Simulation summary

Hf1 Sc2 Se4 (C2/m)
functional: DFT (PBEsol)
average volume per atom: 21 A^3/atom

CuHgSBr (Pmma)
functional: r²SCAN+D4
electron effective mass for density of states calculations: 0.32 m0
minimum interband spacing to the next-higher band over near-edge electron states: 0.64 eV
electron effective mass in the lightest direction: 0.25 m0
electron effective mass in the heaviest direction: 0.47 m0
interband spacing to the next-higher band at the electron band edge: 0.78 eV
hole density-of-states effective mass: 3.28 m0

Au2 Be2 Sc1 (I4/mmm)
functional: r2SCAN meta-GGA
average volume per atom: 15 A^3/atom

Li5Pb (P-3m1)
functional: r2SCAN meta-GGA
signed spin polarisation of the current (majority +, minority −): 0.0 %
minimum plasma frequency over all directions: 4.52 eV
free-carrier plasma frequency along the direction where it is highest: 4.59 eV
ρ_0λ: 15.3 10⁻¹⁶ Ω m²
resistivity–mean free path product along the most favorable axis: 15.1 10⁻¹⁶ Ω m²
ρ × λ (worst-case axis): 15.3 10⁻¹⁶ Ω m²